DFT results

SevenNet-0 (machine-learned potential) run on W4GaTe4Se4 (#216) finished: longitudinal acoustic velocity (polycrystalline average) = 3.381 km/s, polycrystalline shear wave velocity = 1.410 km/s, elastic-constant Debye temperature T_D = 165.0 K
PET-OMat-S (machine-learned potential) run on Co7Sn (#225) finished: longitudinal acoustic velocity (polycrystalline average) = 5.282 km/s, polycrystalline shear wave velocity = 2.822 km/s, elastic-constant Debye temperature T_D = 410.3 K
PET-OMAD-S (machine-learned potential) run on ZrPd3 (#221) finished: longitudinal acoustic velocity (polycrystalline average) = 5.163 km/s, polycrystalline shear wave velocity = 2.790 km/s, elastic-constant Debye temperature T_D = 370.9 K
SevenNet-0 (machine-learned potential) run on Mo3Pd (#223) finished: longitudinal acoustic velocity (polycrystalline average) = 5.571 km/s, polycrystalline shear wave velocity = 2.194 km/s, elastic-constant Debye temperature T_D = 295.6 K
MACE-MPA-0 (machine-learned potential) run on NbMn2Ga (#225), keeping the MoMn2Ga lattice finished: longitudinal acoustic velocity (polycrystalline average) = 6.687 km/s, polycrystalline shear wave velocity = 3.619 km/s, elastic-constant Debye temperature T_D = 509.0 K
DFT-PBEsol run on La2S2HF (#40) finished: longitudinal acoustic velocity (polycrystalline average) = 5.354 km/s, polycrystalline shear wave velocity = 3.033 km/s, elastic-constant Debye temperature T_D = 381.8 K
SOGGA run on IrPd3 (#221), keeping the IrRh3 lattice finished: longitudinal acoustic velocity (polycrystalline average) = 5.638 km/s, polycrystalline shear wave velocity = 2.800 km/s, elastic-constant Debye temperature T_D = 393.0 K
SOGGA11 run on Ba2UMnO6 (Fm-3m) (remark: doubtful: the cell is unstable against strain in DFT) finished: longitudinal acoustic velocity (polycrystalline average) = 4.204 km/s, polycrystalline shear wave velocity = 2.310 km/s, elastic-constant Debye temperature T_D = 306.3 K
DFT-PBEsol run on Ni2Pt (#164), keeping the Ir2Pt lattice finished: longitudinal acoustic velocity (polycrystalline average) = 3.748 km/s, polycrystalline shear wave velocity = 2.147 km/s, elastic-constant Debye temperature T_D = 291.9 K
DFT-r2SCAN run on Mg2GeSe4 (#227) finished: longitudinal acoustic velocity (polycrystalline average) = 4.732 km/s, polycrystalline shear wave velocity = 2.548 km/s, elastic-constant Debye temperature T_D = 297.9 K
PET-OMat-S (machine-learned potential) run on VCo2Ga (Fm-3m) finished: longitudinal acoustic velocity (polycrystalline average) = 6.470 km/s, polycrystalline shear wave velocity = 3.664 km/s, elastic-constant Debye temperature T_D = 530.5 K
DFT-r2SCAN run on CuFeBi (P4/nmm) finished: longitudinal acoustic velocity (polycrystalline average) = 3.410 km/s, polycrystalline shear wave velocity = 1.810 km/s, elastic-constant Debye temperature T_D = 231.7 K
PET-OMat-S (machine-learned potential) run on W3Sn (#223) finished: longitudinal acoustic velocity (polycrystalline average) = 4.666 km/s, polycrystalline shear wave velocity = 2.362 km/s, elastic-constant Debye temperature T_D = 306.2 K
DFT-PBEsol run on Sc3Hf2TaCo6 (#65), keeping the Sc3Hf2TaIr6 lattice finished: longitudinal acoustic velocity (polycrystalline average) = 3.922 km/s, polycrystalline shear wave velocity = 2.079 km/s, elastic-constant Debye temperature T_D = 271.9 K
DFT-r2SCAN run on TaCo5 (C2/m) finished: longitudinal acoustic velocity (polycrystalline average) = 5.346 km/s, polycrystalline shear wave velocity = 2.761 km/s, elastic-constant Debye temperature T_D = 404.8 K
DFT (LDA) run on ZrPdPb (F-43m), on the lattice of TiPdPb finished: longitudinal acoustic velocity (polycrystalline average) = 4.927 km/s, polycrystalline shear wave velocity = 2.416 km/s, elastic-constant Debye temperature T_D = 300.0 K